r²SCAN gives ordered In0.4Al0.6N (I-4m2, no. 119) an average volume per atom of 12.3 Å3/atom.
HISS predicts that zinc tin antimonide (I-42d, no. 122) has an average volume per atom of 31.1 Å3/atom.